Calculated properties

- Pt2SSeTe2 (P3m1), sheet, 1 layer: PBE+D3(BJ) mean distance to the closest neighbouring atom 2.574 angstrom, vertical height h between the lowest and highest atoms 7.830 angstrom, unit-cell edge length a 3.861 angstrom
- AlB$_{2}$N$_{3}$ (100) surface (No. 119), 5.4 Å slab: PBEsol mean distance to the closest neighbouring atom 1.502 angstrom, film thickness t from the outermost nuclear positions 6.742 angstrom, minimum distance between any two atoms 1.413 angstrom
- iron diantimonide (010) surface (No. 58), 9.6 Å slab: PBEsol (remark: doubtful) mean distance to the closest neighbouring atom 2.480 angstrom, film thickness t from the outermost nuclear positions 8.417 angstrom, minimum distance between any two atoms 2.419 angstrom
- PtSeTe (11$\bar{2}$0) surface (No. 156), 3.9 Å slab: PBEsol mean distance to the closest neighbouring atom 2.504 angstrom, film thickness t from the outermost nuclear positions 2.691 angstrom, minimum distance between any two atoms 2.503 angstrom
- CuZn$_{3}$ (0001) surface (No. 194), 6.4 Å slab: PBE mean distance to the closest neighbouring atom 2.694 angstrom, film thickness t from the outermost nuclear positions 4.724 angstrom, minimum distance between any two atoms 2.673 angstrom
- LaCu2Si2 (I4/mmm), (100) surface, 8.2 Å film: PBEsol mean distance to the closest neighbouring atom 2.503 angstrom, film thickness t from the outermost nuclear positions 6.332 angstrom, minimum distance between any two atoms 2.331 angstrom
- B$_{3}$V$_{2}$ (001) surface (No. 63), 6.0 Å slab: PBE mean distance to the closest neighbouring atom 1.922 angstrom, film thickness t from the outermost nuclear positions 4.527 angstrom, minimum distance between any two atoms 1.709 angstrom
- Si$_{2}$VY (010) surface (No. 26), 5.4 Å slab: PBE mean distance to the closest neighbouring atom 2.555 angstrom, film thickness t from the outermost nuclear positions 4.139 angstrom, minimum distance between any two atoms 2.409 angstrom
- BN (Fmm2), sheet, 5 layers: rev-vdW-DF2 mean distance to the closest neighbouring atom 1.449 angstrom, vertical height h between the lowest and highest atoms 13.07 angstrom, mean spacing of neighbouring layers 3.267 angstrom
- Pd$_{3}$Ti$_{2}$ (001) surface (No. 63), 6.8 Å slab: PBEsol mean distance to the closest neighbouring atom 2.563 angstrom, film thickness t from the outermost nuclear positions 4.521 angstrom, minimum distance between any two atoms 2.541 angstrom
- NiRuSi$_{4}$ (101) surface (No. 123), 9.6 Å slab: PBE mean distance to the closest neighbouring atom 2.350 angstrom, film thickness t from the outermost nuclear positions 7.761 angstrom, minimum distance between any two atoms 2.299 angstrom
- B20 manganese silicide (001) surface, 4.4 Å slab: LDA mean distance to the closest neighbouring atom 2.312 angstrom, film thickness t from the outermost nuclear positions 2.906 angstrom, minimum distance between any two atoms 2.279 angstrom
- S$_{2}$TiZr (110) surface (No. 99), 9.8 Å slab: PBEsol mean distance to the closest neighbouring atom 2.457 angstrom, film thickness t from the outermost nuclear positions 8.179 angstrom, minimum distance between any two atoms 2.358 angstrom
- HfN$_{2}$Zr (110) surface (No. 123), 6.8 Å slab: PBEsol mean distance to the closest neighbouring atom 2.201 angstrom, film thickness t from the outermost nuclear positions 4.751 angstrom, minimum distance between any two atoms 2.122 angstrom
- Ga$_{5}$P$_{4}$Sb (100) surface (No. 44), 8.0 Å slab: PBE mean distance to the closest neighbouring atom 2.391 angstrom, film thickness t from the outermost nuclear positions 7.184 angstrom, minimum distance between any two atoms 2.344 angstrom
- IrLi$_{2}$O$_{6}$Re (11$\bar{2}$0) surface (No. 148), 7.7 Å slab: PBE mean distance to the closest neighbouring atom 1.886 angstrom, film thickness t from the outermost nuclear positions 7.805 angstrom, minimum distance between any two atoms 1.742 angstrom
- Pb4SnS5 (R-3m), (11-20) surface, 8.4 Å film: PBE mean distance to the closest neighbouring atom 2.724 angstrom, film thickness t from the outermost nuclear positions 6.579 angstrom, minimum distance between any two atoms 2.635 angstrom
- CGeSi$_{2}$ (11$\bar{2}$0) surface (No. 160), 8.4 Å slab: PBEsol mean distance to the closest neighbouring atom 2.014 angstrom, film thickness t from the outermost nuclear positions 8.304 angstrom, minimum distance between any two atoms 1.827 angstrom
- AgMg$_{2}$Sn$_{2}$ (001) surface (No. 141), 10.5 Å slab: PBEsol mean distance to the closest neighbouring atom 2.798 angstrom, film thickness t from the outermost nuclear positions 8.440 angstrom, minimum distance between any two atoms 2.747 angstrom
- GaInSe$_{2}$ (No. 164), two-dimensional (2D) nanosheet, 2 monolayers: PBE+D3(BJ) mean distance to the closest neighbouring atom 2.573 angstrom, vertical height h between the lowest and highest atoms 13.30 angstrom, mean spacing of neighbouring layers 8.290 angstrom
- CoPtSi2 (P21), (001) surface, 4.7 Å film: PBEsol mean distance to the closest neighbouring atom 2.327 angstrom, film thickness t from the outermost nuclear positions 2.836 angstrom, minimum distance between any two atoms 2.291 angstrom
- TaNbAsP (Imm2), (100) surface, 10.0 Å film: LDA mean distance to the closest neighbouring atom 2.476 angstrom, film thickness t from the outermost nuclear positions 8.617 angstrom, minimum distance between any two atoms 2.356 angstrom
- beta-zirconium monosilicide (010) surface (No. 63), 9.9 Å slab: PBEsol mean distance to the closest neighbouring atom 2.641 angstrom, film thickness t from the outermost nuclear positions 7.415 angstrom, minimum distance between any two atoms 2.603 angstrom
- Al$_{3}$AsP$_{2}$ (100) surface (No. 31), 3.9 Å slab: PBE mean distance to the closest neighbouring atom 2.326 angstrom, film thickness t from the outermost nuclear positions 2.606 angstrom, minimum distance between any two atoms 2.300 angstrom